We ran HISS on a vacant O site near the interface of SiO2 on the (110) surface of Si0.75Ge0.25 strained to Si (5.1 Å into the amorphous SiO2 from interface 1, at a site bonded to 2 Si) (remark: one site in one model; shallow levels aren't counted) and found that its charge state stable throughout the band gap of Si0.75Ge0.25 is 0.00 e.

We ran HISS on B on Si's site near the interface of pseudomorphic Si0.75Ge0.25 on Si(001) (2.0 Å into the Si from interface 1, at a site bonded to 4 Si) (remark: one site in one model; shallow levels aren't counted) and found that its charge state stable throughout the band gap of Si0.75Ge0.25 is -1 e.

We ran HSE06 on a Si dangling bond (backed by two Si and one Ge) with added NH2 near the interface of HfO2/SiO2 on Si0.75Ge0.25(001) strained to Si (0.5 Å into the Si0.75Ge0.25 from interface 1, the upper (001) face of Si0.75Ge0.25 against SiO2) (remark: one site in one model; shallow levels aren't counted; a lower structure may be missing; its depth differs with its charge) and found that its charge state stable throughout the band gap of Si0.75Ge0.25 is 0.00 e.